Calculated properties

At the r2SCAN-D4//ωB97X-D3(BJ) level, the removal of one hydrogen atom from an isolated HOBr molecule to leave BrO (remark: not checked against measurements) shows a bond dissociation energy at 0 K of 3.87 eV.

At the rev-vdW-DF2 level, OSiO adsorbed on Si-terminated CoSi2(111) (remark: this method missed its lab check) shows a formation energy (against H2O(g), SiH4(g) and H2(g)) of -2.43 eV.

According to DFT (r2SCAN), the vacancy-H pair (V_Hf–Hᵢ) in HfO₄Si in I4₁/amd (charge -3, C1 symmetry, local vibrational mode: the only one, mainly a stretch of O-H) has an anharmonic fundamental wavenumber (along this mode alone) of 3384 cm-1, an anharmonic first-overtone wavenumber of 6569 cm-1, an anharmonic fundamental wavenumber (with D in place of H) of 2506 cm-1, an anharmonic H/D wavenumber ratio of 1.350 and an anharmonic change of the wavenumber (from the harmonic one) of -5.3 %.

According to DLPNO-CCSD(T)/CBS//B3LYP-D4 plus ωB97M-V/SMD solvation, the aqueous cleavage of the Si-Br bond of Si(SiH3)3-Br (a cluster model of silicon after a halogen's etch) by OH⁻ (3 further explicit waters, etchant at 1 mol/L, direct path with no adduct) (remark: this method missed its lab check; no saddle was found, so a constrained structure stands in for it; in ωB97M-V/SMD it lies below a neighboring minimum, so is no barrier from that side) has a Gibbs energy of the transition state relative to the separated reactants (Si-O forms, Si-Br breaks and H transfer, 25 °C) of 35.5 kJ/mol.

At the rev-vdW-DF2//r2SCAN+rVV10 level, hydroxylated anatase TiO2(001), with 4.7 terminal OH per nm², after adsorbing 4.7 HCl per nm² (1.28 nm² cell) shows a shift of the vacuum level from the unmodified surface (against the potential deep in the slab) of 0.57 eV.

According to DFT (r2SCAN), the N-vacancy pair (N_O–V_O) in GaInO₄Zn in P2/m (no cation disorder, lowest-energy defect geometry at each charge) (remark: the pair may not be bound; not checked against measurements) has a relaxation volume (charge +2, Fermi level at the valence band top) of 6.4 Å³ and a relaxation volume (charge +2, Fermi level at the conduction band bottom) of 12.7 Å³.

At the r2SCAN-D4//ωB97X-D3(BJ) level, the gas-phase DEA channel InCl₂(OSiH₃) + e⁻ → InCl₂ + SiH₃O⁻ (remark: not checked against measurements) shows a thermochemical threshold energy at 0 K of 0.34 eV.

According to LAK ΔSCF on r2SCAN geometries, an O atom (neighbours Ga at 1.88 Å (which has 4 O), Ga at 1.94 Å (4 O), In at 2.16 Å (5 O), Zn at 2.29 Å (4 O); 2.33 Å from the defect) at an O vacancy (charge +2; the missing O was bonded to 2 Ga and 1 Zn; nearest metals Zn at 2.2 Å, Ga at 2.3 Å, Ga at 2.3 Å, Ga at 3.0 Å and Ga at 3.2 Å) in non-crystalline In–Ga–Zn oxide with [In]:[Ga]:[Zn] = 1:2:1 (remark: not checked against measurements; a learned potential made the glass; without the cell's charged background, about 0.2 eV higher per unit of positive charge) has a core-level O 1s binding-energy shift (relative to its element's mean in the defect-free film) of 0.95 eV.

At the r2SCAN+rVV10 level, the band of the antisymmetric Hf-O stretch of OH bonded to two Hf (mixed with the skeletal bend at Hf bonded to seven O; one mode per cell) at the reacting site after the step O-H* + HfI4 → O-HfI3* + HI on hydroxylated monoclinic HfO₂(-111) slab carrying 2.3 bridging and 2.3 terminal OH groups per square nanometer (1.3 nm² supercell) (remark: such values missed their lab check in r2SCAN+rVV10; the product may have lower forms; less sure, as it couples to atoms that were held) shows a harmonic wavenumber of 467 cm-1.

According to RPBE, nickel cluster containing 3 atoms, supported on molybdenum(110) (most stable configuration found, no reaction with the surface) (remark: the same calculation in r2SCAN+rVV10 missed its lab check) has a binding energy per atom against isolated adatoms (positive if bound) of 0.15 eV, an energy to detach one atom as an isolated adatom of 0.25 eV, an energy per atom relative to the bulk metal of -0.11 eV and a binding energy per atom against free atoms (positive if bound) of 4.25 eV.

According to r2SCAN+rVV10, pristine MgO(100) after adsorption of 0.7 HCl/nm² (surface unit cell of 1.41 nm²) has a shift of the vacuum level from the unmodified surface (against the potential deep in the slab) of 0.88 eV.

According to transition-state theory on r2SCAN+rVV10, the reaction N-H* + SiMe3(NEt2) → N-SiMe3* + HNEt2 (SiMe3(NEt2) = (diethylamino)trimethylsilane) on amorphous Si₃N₄ surface with 4.3 NH₂ nm⁻² and 4.3 NH nm⁻² (1.16 nm² slab cell, gas phase at 10 Pa) (remark: this method missed its lab check on sticking probabilities; its edge-sharing tetrahedra may be unusually reactive; one patch of a glass that a learned potential made; the slab has a lower form) has a log10 of the net rate per site in s⁻¹, ignoring competing reactions (150 °C) of -12.6, a log10 of the net rate per site in s⁻¹, ignoring competing reactions (250 °C) of -10.8, a log10 of the net rate per site in s⁻¹, ignoring competing reactions (350 °C) of -9.6 and a log10 of the net rate per site in s⁻¹, ignoring competing reactions (450 °C) of -8.7.

At the harmonic transition-state theory on RPBE//rev-vdW-DF2 level, the surface reaction between IrCl(CO)₃* and Si(CH₃)₃* giving Ir(CO)₃* and SiCl(CH₃)₃* on iridium (111) shows a log10 of the forward rate constant in s⁻¹ (200 °C, per site at unit coverages) of -0.6, a log10 of the forward rate constant in s⁻¹ (300 °C, per site at unit coverages) of 1.7, a log10 of the forward rate constant in s⁻¹ (400 °C, per site at unit coverages) of 3.4 and a log10 of the backward rate constant in s⁻¹ (300 °C, per site at unit coverages) of -0.7.

At the rev-vdW-DF2//r2SCAN+rVV10 level, the removal of one surface atom as ZrF4(g) on fluorinated (001) surface of monoclinic ZrO₂, with 7.5 bridging F per nm², after adsorbing 5.6 HF per nm² (surface unit cell of 1.07 nm²) (remark: not checked against measurements; a rebuilt layer, which a real surface needn't reach; an upper bound) shows a removal energy (at the easiest site found, with any ligands taken from the surface) of 3.40 eV.

At the PBE0-D3(BJ) on r2SCAN+rVV10 geometries level, the reaction Si-C + NH3 → Si-NH2 + H-C of one molecule with one Si-C bond in hydrogenated amorphous silicon carbonitride (SiCN:H) with 21% H (modelled as Si46N32C26H28) (at one 1.88 Å bond picked as typical, with the attacked Si bonded to 2 N and 2 C, and the leaving C to 1 H and 3 Si at angles of 109°, 114° and 116° to the bond) (remark: the same calculation in r2SCAN+rVV10 missed its lab check on reaction energies; the glass is a bond-switching model; this glass's gap and easiest reactions may be those of defects) shows a reaction energy (from the free gas and the empty glass, negative if favourable) of -0.14 eV.

According to binary-encounter-Bethe (BEB) theory on Hartree-Fock orbitals with an ωB97M-V threshold, gaseous cod (name: 1,5-cyclooctadiene) (remark: not checked against measurements) has a total electron-impact ionization cross section at 70 eV of 19.0 Å², a total electron-impact ionization cross section at 100 eV of 18.5 Å², a total electron-impact ionization cross section at 200 eV of 14.6 Å², a total electron-impact ionization cross section at 500 eV of 8.55 Å² and a total electron-impact ionization cross section at 1000 eV of 5.17 Å².